Calculated properties

We ran r2SCAN with HSE06 band edges + a hydrogenic model with r2SCAN's band mass on Cl on Se's site in zinc-blende ZnSe in F-43m (remark: the host's gap may be too narrow; this method missed its lab check) and found that its E(0/+) - E_VBM is 2.40 eV and its E_CBM - E(0/+) is 0.02 eV. As measured, ZnSe (F-43m) has a defect level below the conduction band of 26.9 meV (for Cl, donor, Se site) and a defect level below the conduction band of 0.027 eV (for Cl, donor, optical).

We ran DD-r2SCAN on an arsenic–indium divacancy (VAs–VIn) in CuAu-I ordered In0.5Ga0.5As (ordered alloy, ground-state structure in each charge state) (remark: not checked against measurements) and found that its E(0/+) - E_VBM is 0.15 eV, its linear pressure coefficient of ε(+1/0) − E_VBM is -8 meV/GPa and its ∂(E_CBM − ε(+1/0))/∂P is 108 meV/GPa.

When potassium substituting for aluminum (KAl) in B3 AlAs is calculated with r2SCAN with HSE06 band edges (remark: may be too deep; not converged with the cell's size), the E(0/+) - E_VBM is 0.27 eV and the E_CBM - E(0/+) is 1.82 eV.

We ran DD-RSH-CAM on an interstitial chlorine atom (Cl(i)) in alpha-AlF3 (remark: a lower state may be missing; the host's gap may be too wide; the guest may have taken a host atom's site; this method missed its lab check) and found that its E(-/0) - E_VBM is 9.05 eV and its E_CBM - E(-/0) is 6.47 eV.

We ran HSEsol on lanthanum substituting for hafnium (LaHf) in hafnon (HfSiO4) (most stable geometry for each charge state) (remark: not checked against measurements) and found that its E(-/0) - E_VBM is 0.48 eV, its linear pressure coefficient of ε(0/-1) − E_VBM is -2 meV/GPa and its ∂(E_CBM − ε(0/-1))/∂P is 25 meV/GPa.

We ran hybrid DFT (HSE06) on an interstitial magnesium atom (Mg(i)) in GaSb-I (remark: an unsure finite-size correction; a lower state may be missing; spin-orbit coupling matters here, and is left out; a less sure level; may be too deep; this method missed its lab check) and found that its E(+/2+) - E_VBM is 0.76 eV and its E_CBM - E(+/2+) is 0.12 eV.

We ran rev-vdW-DF2 on Se-substitutional P in freestanding ML GaSe (remark: such values missed their lab check) and found that its E(0/+) - E_VBM is 0.00 eV, its E_CBM - E(0/+) is 1.87 eV, its (+1/0) charge transition level relative to the vacuum level is -6.02 eV, its E(-/0) - E_VBM is 0.82 eV, its E_CBM - E(-/0) is 1.04 eV and its (0/-1) charge transition level relative to the vacuum level is -5.20 eV.

We ran hybrid DFT (HSE06) on Se_W in free-standing monolayer 2H-WSe2 under 2% biaxial compressive strain (remark: such values missed their lab check) and found that its E(0/+) - E_VBM is 0.20 eV, its E_CBM - E(0/+) is 1.95 eV, its (+1/0) charge transition level relative to the vacuum level is -5.21 eV, its E(-/0) - E_VBM is 1.26 eV, its E_CBM - E(-/0) is 0.89 eV and its (0/-1) charge transition level relative to the vacuum level is -4.14 eV.

We ran hybrid DFT (HSE06) on phosphorus substituting for oxygen (PO) in alpha-Al2O3 (spin-polarized, total moment 1 μB at charge state +2 and 0 μB at charge state +1, not the lowest-energy structure but a metastable one at charge state +1) (remark: one charge is never the lowest (negative U)) and found that its E(+/2+) - E_VBM is 2.77 eV and its E_CBM - E(+/2+) is 5.34 eV.

When Ni_Mo in free-standing monolayer 2H-MoS2 is calculated with hybrid DFT (HSE06) (remark: such values missed their lab check), the E(0/+) - E_VBM is 0.36 eV, the E_CBM - E(0/+) is 1.86 eV, the (+1/0) charge transition level relative to the vacuum level is -6.01 eV, the E(-/0) - E_VBM is 1.33 eV, the E_CBM - E(-/0) is 0.89 eV and the (0/-1) charge transition level relative to the vacuum level is -5.04 eV.

We ran hybrid DFT (HSE06) on silver substituting for germanium (AgGe) in ordered Ge0.25Si0.75 in #115 (ordered alloy) (remark: less sure for a partly filled d or f shell; this method missed its lab check) and found that its E(0/+) - E_VBM is 0.27 eV, its E_CBM - E(0/+) is 0.65 eV, its E(-/0) - E_VBM is 0.56 eV and its E_CBM - E(-/0) is 0.36 eV.

We ran r2SCAN with HSE06 band edges on an interstitial nitrogen atom (N(i)) in 3C-SiC (remark: a lower state may be missing) and found that its E(+/2+) - E_VBM is 0.54 eV, its E_CBM - E(+/2+) is 1.68 eV, its E(0/+) - E_VBM is 1.25 eV and its E_CBM - E(0/+) is 0.98 eV.

When nitrogen substituting for oxygen in amorphous indium zinc oxide with In:Zn = 5:1 (on a threefold-coordinated O site with In neighbors at 2.04, 2.07 and 2.11 Å in the pristine host) is calculated with hybrid DFT (HSE06) (remark: a learned potential made the glass; not checked against measurements, and a related check on crystals missed; one site in one model), the E(-/+) - E_VBM is 1.96 eV.

We ran PBEsol on r2SCAN geometries on interstitial La in amorphous Al2SiO5 (mean over the most stable site of each cell) (remark: not checked against measurements; a learned potential made the glass; a charge between them is left out, as it didn't stay on the guest) and found that its E(+/3+) - E_VBM is 2.83 eV.

When interstitial Cl in wurtzite CdSe in P63mc is calculated with hybrid DFT (HSE06) (remark: a lower state may be missing; spin-orbit coupling matters here, and is left out; a charge may not be stable; the guest may have taken a host atom's site; this method missed its lab check), the E(+/2+) - E_VBM is 0.06 eV and the E_CBM - E(+/2+) is 1.52 eV.

When interstitial Cu in 2H-WS2 in P63/mmc is calculated with DD-RSH-CAM (remark: a lower state may be missing; a less sure level; may be too deep; less sure for a partly filled d or f shell; this method missed its lab check), the E(0/+) - E_VBM is 1.51 eV and the E_CBM - E(0/+) is 0.11 eV.